Simulation summary

Within GGA-PBEsol, the hexagonal C2 Si1 Ta1 (101̄0) surface (space group No. 186) (13.9 Å thick film) is found to have an average nearest-neighbor distance of 1.925 angstrom, a separation of the film's two opposite outermost atomic planes of 12.86 angstrom and a min. internuclear distance of 1.837 angstrom.